Simulation summary

Hf3Te4 (space group R-3m) was studied in rev-vdW-DF2 (remark: doubtful), where its lattice constant a equals 3.787 Å and its lattice constant c equals 44.58 Å.
Within HSE06, tetragonal MnVCaP2 (space group I-4m2, tetragonal) (remark: doubtful: it includes the strain energy of another functional's geometry) is found to have an energy of formation of -0.83 eV per atom.
triclinic C2H7N3O2 (space group P-1, triclinic) (+2.4% biaxial strain in the (010) plane, other dimensions held) was studied in r2SCAN+D3(BJ), where its energy relative to the unstrained cell equals 1.215 meV/atom and its mean in-plane stress, positive in tension equals 0.942 GPa.
Within r2SCAN, monoclinic In3Au3Ni4 (space group P2/m, monoclinic) is found to have an energy of formation of -0.08 eV per atom.